DFT results

Compound, Case, Functional, Remark, Result
pair of neutral Li and Fe atoms in vacuum, "lowest-energy state found, zero impact parameter, as a function of c.m. collision energy", scalar-relativistic PBE0, not checked against measurements, distance of closest approach r_0 at E = 1 eV 1.585 Å; distance of closest approach r_0 at E = 3 eV 1.362 Å; distance of closest approach r_0 at E = 10 eV 1.073 Å; distance of closest approach r_0 at E = 30 eV 0.840 Å; distance of closest approach r_0 at E = 100 eV 0.609 Å; distance of closest approach r_0 at E = 300 eV 0.4163 Å
pair of neutral Sc and Zr atoms in vacuum, "lowest-energy state found, zero impact parameter, as a function of c.m. collision energy", scalar-relativistic CCSD(T), not checked against measurements, distance of closest approach r_0 at E = 1 eV 1.850 Å; distance of closest approach r_0 at E = 3 eV 1.747 Å; distance of closest approach r_0 at E = 10 eV 1.550 Å; distance of closest approach r_0 at E = 30 eV 1.326 Å; distance of closest approach r_0 at E = 100 eV 1.051 Å; distance of closest approach r_0 at E = 300 eV 0.812 Å
pair of neutral Mg and Al atoms in vacuum, "lowest-energy state found, zero impact parameter, as a function of c.m. collision energy", scalar-relativistic LDA, not checked against measurements, distance of closest approach r_0 at E = 1000 eV 0.3549 Å; distance of closest approach r_0 at E = 3000 eV 0.2183 Å
pair of neutral As and Y atoms in vacuum, "lowest-energy state found, zero impact parameter, as a function of c.m. collision energy", scalar-relativistic Hartree-Fock, not checked against measurements, distance of closest approach r_0 at E = 1000 eV 0.619 Å; distance of closest approach r_0 at E = 3000 eV 0.4371 Å
pair of neutral Ti and Cd atoms in vacuum, "lowest-energy state found, zero impact parameter, as a function of c.m. collision energy", scalar-relativistic ωB97M-V, not checked against measurements, distance of closest approach r_0 at E = 1000 eV 0.602 Å; distance of closest approach r_0 at E = 3000 eV 0.4153 Å
pair of neutral Ar and Bi atoms in vacuum, "lowest-energy state found, zero impact parameter, as a function of c.m. collision energy", scalar-relativistic MP2, not checked against measurements, distance of closest approach r_0 at E = 300 eV 0.892 Å; distance of closest approach r_0 at E = 1000 eV 0.638 Å; distance of closest approach r_0 at E = 3000 eV 0.4447 Å
pair of neutral Cr and Br atoms in vacuum, "lowest-energy state found, zero impact parameter, as a function of c.m. collision energy", scalar-relativistic ωB97M-V, not checked against measurements, distance of closest approach r_0 at E = 1 eV 1.763 Å; distance of closest approach r_0 at E = 3 eV 1.688 Å; distance of closest approach r_0 at E = 10 eV 1.527 Å; distance of closest approach r_0 at E = 30 eV 1.304 Å; distance of closest approach r_0 at E = 100 eV 1.033 Å; distance of closest approach r_0 at E = 300 eV 0.797 Å
pair of neutral Si and Fe atoms in vacuum, "lowest-energy state found, zero impact parameter, as a function of c.m. collision energy", scalar-relativistic ωB97M-V, not checked against measurements, distance of closest approach r_0 at E = 1 eV 1.647 Å; distance of closest approach r_0 at E = 3 eV 1.549 Å; distance of closest approach r_0 at E = 10 eV 1.354 Å; distance of closest approach r_0 at E = 30 eV 1.130 Å; distance of closest approach r_0 at E = 100 eV 0.885 Å; distance of closest approach r_0 at E = 300 eV 0.672 Å
pair of neutral Y and Nb atoms in vacuum, "lowest-energy state found, zero impact parameter, as a function of c.m. collision energy", scalar-relativistic Hartree-Fock, not checked against measurements, distance of closest approach r_0 at E = 3000 eV 0.4664 Å
an isolated pair of neutral Ti and Mo atoms, "lowest electronic state found, head-on collision, by centre-of-mass energy", scalar-relativistic PBE0, not checked against measurements, distance of closest approach r_0 at E = 1000 eV 0.580 Å; distance of closest approach r_0 at E = 3000 eV 0.399 Å
pair of neutral O and Tc atoms in vacuum, "lowest-energy state found, zero impact parameter, as a function of c.m. collision energy", scalar-relativistic MP2, not checked against measurements, distance of closest approach r_0 at E = 1 eV 1.278 Å; distance of closest approach r_0 at E = 3 eV 1.241 Å; distance of closest approach r_0 at E = 10 eV 1.150 Å; distance of closest approach r_0 at E = 30 eV 1.010 Å; distance of closest approach r_0 at E = 100 eV 0.820 Å; distance of closest approach r_0 at E = 300 eV 0.641 Å
pair of neutral F and Hg atoms in vacuum, "lowest-energy state found, zero impact parameter, as a function of c.m. collision energy", scalar-relativistic ωB97M-V, not checked against measurements, distance of closest approach r_0 at E = 1000 eV 0.516 Å; distance of closest approach r_0 at E = 3000 eV 0.3503 Å